Calculated properties

Crystal	Case	Functional	Remark	Transition level (+/−) below Ec [eV]
F on O's site in amorphous InGaZnO4 of low density (4.75 g/cm³)	at an O site originally bonded to Ga at 1.80 Å, Zn at 1.91 Å, Zn at 2.10 Å	r²SCAN	a learned potential made the glass; not checked against measurements; one site in one model; in a larger cell the conduction band may take its electrons	-0.77